When NbV4Fe5 (P4/mmm) is calculated with WC, the N(E) within ~0.2 eV of E_F is 0.980 states/eV per atom, the spin polarization near the Fermi level is 50.73 % and the max. atomic spin moment m_s is 0.998 Bohr magnetons.
When the (11-20) surface of AgZn2Ga (R3m) (5.8 Å film) is calculated with DFT (PBEsol), the N(E) within ~0.2 eV of E_F is 0.272 states/eV per atom.
When the (001) surface of HfTi2Sb (Cmcm) (7.8 Å film) is calculated with MS-PBEl, the N(E) within ~0.2 eV of E_F is 1.254 states/eV per atom.
We ran SCAN+rVV10 on the tetragonal SrTiIr (100) surface (P4/nmm) (8.6 Å film) and found that its N(E) within ~0.2 eV of E_F is 0.971 states/eV per atom.